Within r2SCAN+rVV10, β-Ag2CdI4 (I-4) is found to have a density of 5.45 g/cm³, an energy above competing phases of 18 meV/atom and a cohesive energy of 2.37 eV/atom.

Within hybrid DFT (HSE06), LiAsTe2 (C2/c) is found to have a theoretical band gap of 0.57 eV.

Bi2Sb2Te3 (R-3m) was studied in rev-vdW-DF2, where its volume equals 33.4 Å³/atom.

Within hybrid DFT (HSE06), Tl2PtSiS4 (I4/mcm) is found to have a theoretical least direct gap of 1.53 eV.

Within DFT (r2SCAN), CaAg2Au3 (P6/mmm) is found to have a density of 11.35 g/cm³, an energy above competing phases of 76 meV/atom, a cohesive energy of 3.36 eV/atom and a states at Fermi level of 0.31 per eV per atom.

SrAl2S4 (I422) (temperature: 300, mass of: Sr, mass: 137.3) was studied in Boltzmann equation in r2SCAN, with Sr's mass set to 137.3, where its mean lattice thermal conductivity at 300 K by the Boltzmann equation in r2SCAN, with one element's mass changed equals 3.64 W/(m K), its lattice thermal conductivity in its best direction at 300 K by the Boltzmann equation in r2SCAN, with one element's mass changed equals 7.56 W/(m K), its lattice thermal conductivity in its worst direction at 300 K by the Boltzmann equation in r2SCAN, with one element's mass changed equals 1.68 W/(m K), its ratio of the best direction's lattice thermal conductivity to the worst's at 300 K by the Boltzmann equation in r2SCAN, with one element's mass changed equals 4.51, its mean lattice thermal conductivity with one isotope of each element at 300 K by the Boltzmann equation in r2SCAN, with one element's mass changed equals 3.67 W/(m K) and its mean width of the phonons, as a share of their frequency, at 300 K by the Boltzmann equation in r2SCAN, with one element's mass changed equals 2.0 %.

Within hybrid DFT (HSE06), TlBaInF6 (F-43m) is found to have an electronic permittivity of 2.51, a lowest optical vibration at Γ of -121 cm⁻¹ and a highest vibration at Γ, with the longitudinal shift of 512 cm⁻¹.

Cu2As3P (P-1) was studied in DFT (r2SCAN), where its volume equals 18.6 Å³/atom.

Ta3O7F (P2/c) was studied in r2SCAN+rVV10, where its theoretical least direct gap equals 3.46 eV.

MgPd(SO4)2 (P21/c) was studied in DFT (r2SCAN), where its electronic permittivity equals 3.28, its lowest optical vibration at Γ equals 67 cm⁻¹, its highest vibration at Γ, with the longitudinal shift equals 1306 cm⁻¹, its lowest polar vibration equals 195 cm⁻¹ and its static birefringence equals 0.63.

Ba2HgTeF4 (P3m1) was studied in rev-vdW-DF2, where its energy of formation equals -2.93 eV/atom.

Within PET-MAD, harmonic (on a structure that the potential relaxed and DFT didn't), HfAuAl (P63/mmc) is found to have a lowest optical phonon at Γ (negative if imaginary) by a learned potential of -67 cm⁻¹, a highest phonon at Γ without the LO shift by a learned potential of 333 cm⁻¹, a lowest phonon among the waves that double the cell (negative if imaginary) by a learned potential of -49 cm⁻¹, a most imaginary phonon (negative, or 0 if there is none) by a learned potential of -67 cm⁻¹ and a top of the phonon spectrum by a learned potential of 351 cm⁻¹.